Simulation summary

* NaPHSe3 [C2/m]: r2SCAN energy separation ΔE to the next valence band 0.07 eV
* Ba5CmO6 [C2/m]: r2SCAN Fermi-level density of states 0.18 per eV per atom
* Na3FeSiO4(CO3) [P21/m, #11]: r2SCAN+U electron effective mass m* 23.00 m_e
* PdTiSe2 (palladium titanium selenide) [P21/c, #14]: r2SCAN+rVV10 ΔE_f -0.87 eV atom⁻¹
* SrCa2N [R-3m]: r2SCAN+rVV10 unscreened free-electron (Drude) plasma energy 2.74 eV, lowest of the three principal unscreened plasma energies 1.26 eV, lowest plasmon energy 4.55 eV, onset of interband transitions 0.44 eV, optical transparency window width ΔE above the plasmon 0.00 eV, localized surface plasmon resonance quality factor −ε_1/ε_2 at 633 nm 0.42
* FrAuBr3 [I4/mmm]: r2SCAN+rVV10 shifted to the HSE06 gap photon energy hν at the 10 per micron onset of direct absorption 0.96 eV, ideal solar cell efficiency for a 0.5 μm thick absorber with direct absorption only 28.1 %
* Na3LaMn3O3(AsO4)3 [P63/m, #176]: HSE06 calculated bandgap 3.12 eV
* PbCuCo2F8 (lead copper cobalt fluoride) [Cmmm, #65]: r2SCAN+U Cu–F nearest-neighbor distance 1.94 Å, Co–F nearest-neighbor distance 2.04 Å, Pb–F nearest-neighbor distance 2.40 Å
* SrPb2PuO6 (strontium lead plutonium oxide) [C2/m, #12]: r2SCAN calculated E_g^dir 1.21 eV, calculated band gap with SOC 1.05 eV
* intermetallic Pd2Au3In2 [C2/m, #12]: r2SCAN unscreened free-electron (Drude) plasma energy 7.10 eV, lowest of the three principal unscreened plasma energies 6.44 eV, localized surface plasmon resonance quality factor −ε_1/ε_2 at 633 nm 0.91, opaque-surface solar absorptance α_sol 29 %, fraction of daylight transmitted by a 10-nm-thick film 39 %, spectral width of the indefinite-permittivity range 0.00 eV
* lithium iodide [P63/mmc, #194]: r2SCAN+rVV10 shifted to the HSE06 gap photon energy hν at the 1 per micron onset of direct absorption 5.41 eV, calculated absorption onset energy minus bandgap 0.04 eV, photon energy hν at the 10 per micron onset of direct absorption 5.79 eV, direct optical absorption coefficient α at λ = 589 nm 0.00 per μm, ideal solar cell efficiency for a 0.5 μm thick absorber with direct absorption only 0.0 %
* Ba3AgFe2O9 [P-3m1]: r2SCAN+U plasma frequency 1.14 eV, r.m.s. Fermi speed 2.06 ×10⁵ m/s, ρ·λ 86.5 ×10⁻¹⁶ Ω m², min. plasma freq. 0.69 eV, largest principal plasma frequency 1.31 eV, ρλ along the most favorable axis 68.6 ×10⁻¹⁶ Ω m²
* Rb6NpO6 (rubidium neptunium oxide) [R-3, #148]: r2SCAN in-plane (ab) electron effective mass 1.5 m_e, electron effective mass m_e* along the c direction 1.2 m_e
* intermetallic Mn2NiIr [I-4m2, #119]: r2SCAN σ_abs/V for a small spherical nanoparticle in water at λ = 400–700 nm 10 μm²/μm³, σ_abs/V for a small spherical nanoparticle in water at λ = 700–1350 nm 3.1 μm²/μm³
* SrUNbO6 (strontium uranium niobium oxide) [P-31c, #163]: r2SCAN+U electron effective mass m* 9.90 m_e
* La2YRh4Ga3 [P-4m2]: r2SCAN (remark: elastically unstable) elastic stiffness constant C11 146 GPa, elastic stiffness constant C12 90.6 GPa, elastic stiffness constant C13 85.9 GPa, elastic stiffness constant C33 153 GPa, elastic stiffness constant C44 -3.5 GPa, elastic stiffness constant C66 49.8 GPa